Computed values

Calculations on Fe impurity in molybdenum monophosphide (No. 187) (chemical potentials bounded by the elemental phases or spontaneous vacancy formation, competing compounds not considered) with PBEsol on r²SCAN geometries (remark: the same calculation in r2SCAN missed its lab check) yield a Mo-rich equilibrium activation enthalpy of diffusion via V_Mo, with its most stable site as the zero of energy of 6.26 eV and an equilibrium activation energy for diffusion by the Mo vacancy mechanism, relative to its most stable site (P-rich limit) of 4.74 eV.
Calculations on Rh impurity in moly disilicide (No. 139) (chemical potentials bounded by the elemental phases or spontaneous vacancy formation, competing compounds not considered) with DFT-r2SCAN (remark: this method missed its lab check; may not be converged with the cell's size; this route is in doubt) yield a Mo-rich equilibrium activation enthalpy of diffusion via V_Mo, with its most stable site as the zero of energy of 9.89 eV, an equilibrium activation energy for diffusion by the Si vacancy mechanism, relative to its most stable site (Mo-rich limit) of 2.91 eV, an equilibrium activation energy for diffusion by the Mo vacancy mechanism, relative to its most stable site (Si-rich limit) of 8.47 eV and a Si-rich equilibrium activation enthalpy of diffusion via V_Si, with its most stable site as the zero of energy of 5.73 eV.
With DFT-r2SCAN, we obtain for Be impurity in molybdenum hemicarbide (No. 60) (chemical potentials bounded by the elemental phases or spontaneous vacancy formation, competing compounds not considered) (remark: this method missed its lab check) a Mo-rich equilibrium activation enthalpy of diffusion via V_Mo, with its most stable site as the zero of energy of 4.65 eV and an equilibrium activation energy for diffusion by the Mo vacancy mechanism, relative to its most stable site (C-rich limit) of 4.40 eV.
With optB86b-vdW on r²SCAN geometries, we obtain for Be impurity in AlMo3 (No. 223) (chemical potentials bounded by the elemental phases or spontaneous vacancy formation, competing compounds not considered) (remark: the same calculation in r2SCAN missed its lab check; this route is in doubt) a Mo-rich equilibrium activation enthalpy of diffusion via V_Mo, with its most stable site as the zero of energy of 6.92 eV and an equilibrium activation energy for diffusion by the Mo vacancy mechanism, relative to its most stable site (Al-rich limit) of 5.40 eV.
With DFT-r2SCAN, we obtain for Re impurity in molybdenum monocarbide (No. 187) (chemical potentials bounded by the elemental phases or spontaneous vacancy formation, competing compounds not considered) (remark: this method missed its lab check; this route is in doubt) a Mo-rich equilibrium activation enthalpy of diffusion via V_Mo, with its most stable site as the zero of energy of 9.24 eV and an equilibrium activation energy for diffusion by the Mo vacancy mechanism, relative to its most stable site (C-rich limit) of 8.81 eV.
With RPBE on r²SCAN geometries, we obtain for dissolved Ir in MoN (Pnma) (rich limits set by the pure elements or spontaneous vacancies, ignoring other compounds) (remark: the same calculation in r2SCAN missed its lab check; the perfect host can distort, which makes this less sure; this route is in doubt) a Mo-rich equilibrium activation enthalpy of diffusion via V_Mo, with its most stable site as the zero of energy of 2.70 eV and an equilibrium activation energy for diffusion by the Mo vacancy mechanism, relative to its most stable site (N-rich limit) of 2.26 eV.